Computed values

CoAgSn$_6$ (R$\bar{3}$, no. 148) was studied in r2SCAN meta-GGA (remark: without LO-TO splitting), where its highest zone-center phonon frequency equals 253 cm⁻¹.
Hf$_2$OsIn (P4/mmm, no. 123) was studied in SG4, where its volume equals 19.2 Å³ per atom.
SnPb5SeTe5 (Pm) was studied in PET-OMat-S (machine-learned potential), where its bulk modulus equals 31 GPa.
SnSi$_4$O$_9$ (C2, no. 5) was studied in r2SCAN meta-GGA, where its volume equals 11.2 Å³ per atom.
Within DFT-LDA, MnSn2O2Cl2 (C2/m) (spins 120° spiral) is found to have a net magnetic moment of 0.00 μB per atom.
Within r2SCAN meta-GGA, Ni3Ag2In (C2) (at 20 GPa) is found to have a volume of 12.8 Å³ per atom.
Within DFT (PBEsol), Ag$_3$Sn$_2$Sb (P4/mmm, no. 123) (remark: doubtful) is found to have a reflectance at 589 nm of 77.22 %, a refractive index at 589 nm of 1.786 and an extinction coefficient at 589 nm of 4.858.
Within EAM (force field), Ti$_4$AgAl$_5$ (P4/mmm, no. 123) is found to have a volume of 17.4 Å³ per atom.
Within r2SCAN meta-GGA, Ta$_6$CrOsRu$_4$ (Immm, no. 71) (at 3 gigapascals) is found to have a volume of 15.4 Å³ per atom.
VCo3B2 (P6/mmm) was studied in optB88-vdW, where its theoretical band gap equals 0.00 eV.
Within PET-OMat-S (machine-learned potential), Sc$_4$Ir$_3$Pd (Cmmm, no. 65) is found to have a bulk modulus of 143 GPa.
Within rev-vdW-DF2, NbAl$_8$ (I4/mmm, no. 139) is found to have a volume of 16.5 Å³ per atom.
Within DFT (PBEsol), Y$_4$CoIrPd (P2/m, no. 10) is found to have a density of states within about 0.4 eV of the Fermi level of 0.581 states/eV per atom, a shear modulus (Hill average) of 35.64 GPa, a Young's modulus (Hill average) of 94.70 GPa, a Poisson's ratio (Hill average) of 0.329, a longitudinal speed of sound in a polycrystal of 4.223 km/s and a transverse speed of sound in a polycrystal of 2.134 km/s.
Within r2SCAN+SOC, Sc5Ge3 (P63/mcm) (remark: doubtful: the average over energy may be far from the value at the Fermi level itself, and can even change the other way) is found to have a density of states within about 0.4 eV of the Fermi level of 0.577 states/eV per atom.
LaFeO$_3$ (Imma, no. 74) (+1.6% biaxial strain parallel to (001)) was studied in vdW-DF2, where its density of states within about 0.2 eV of the Fermi level equals 0.540 states/eV per atom, its spin polarisation near the Fermi level equals -49.41 % and its largest spin moment on one atom equals 3.337 μB. Measurements on unstrained LaFeO3 (Pnma) find an ordered moment of 4.6 μB (for Fe).
NaInAs (C2/m, no. 12) (-0.5% biaxial strain parallel to (001)) was studied in DFT (PBEsol), where its lattice constant a equals 10.82 Å, its lattice constant b equals 4.092 Å, its lattice constant c equals 7.654 Å, its density equals 4.805 g/cm³, its mean distance to the nearest neighbour equals 2.800 Å and its shortest distance from In to its first shell of neighbours equals 2.700 Å.
SbAs$_3$Se$_2$Te$_4$ (Pm, no. 6) was studied in HSE06+D3, where its theoretical band gap equals 0.47 eV.
Ir$_3$Co (C2/m, no. 12) (120-degree spiral spin configuration) was studied in DFT (PBEsol), where its mean distance to the nearest neighbour equals 2.627 Å.
CaLa$_2$O$_4$ (Fd$\bar{3}$m, no. 227) was studied in WC, where its theoretical band gap equals 3.81 eV.
AlSb (R$\bar{3}$m, no. 166) (at 2 gigapascals) was studied in LDA+SOC, where its theoretical band gap equals 0.00 eV. Experimentally, AlSb (sphalerite, F-43m) at ambient pressure has a band gap of 1.58 eV (300 K, indirect).
Within vdW-DF2, MgMnO3 (Cmcm) (remark: not the ground state) is found to have a net magnetic moment of 0.60 μB per atom.
SbPTe (P4/nmm) was studied in rev-vdW-DF2 (remark: doubtful), where its density of states within about 0.2 eV of the Fermi level equals 0.599 states/eV per atom.
Within r2SCAN meta-GGA, Au$_2$HgSiSe$_3$Te (Cm, no. 8) (fixed Ag$_2$HgSiSe$_3$Te cell) (remark: doubtful: the gap is so narrow that the bands may be crossed or inverted) is found to have a theoretical smallest direct gap of 0.128 eV.
Within PET-OMat-S (machine-learned potential), IrRu4Ag3 (P3m1) is found to have a volume of 15.2 Å³ per atom.